formula	symmetry	system	method	result
YMg4Al7C8	P3m1	(11-20) slab	r²SCAN	surface energy 2.15 J/m2
Te8S	C2	temperature: 300	Boltzmann equation in r²SCAN+rVV10	mean lattice thermal conductivity at 300 K by the Boltzmann equation in r2SCAN 1.10 W/(m K); lattice thermal conductivity in its worst direction at 300 K by the Boltzmann equation in r2SCAN 0.83 W/(m K); ratio of the best direction's lattice thermal conductivity to the worst's at 300 K by the Boltzmann equation in r2SCAN 1.78; mean width of the phonons, as a share of their frequency, at 300 K by the Boltzmann equation in r2SCAN 2.36 %; share of the lattice thermal conductivity that is tunnelling between modes at 300 K by the Boltzmann equation in r2SCAN 8.63 %
Tm5Mg2S8	I4/mmm	-	r²SCAN, from the optical spectrum	plasma energy of the free electrons 4.36 eV
Co3Cm5NbO13	P21	-	r²SCAN+U	density 10.09 g/cm³; energy above competing phases 24 meV/atom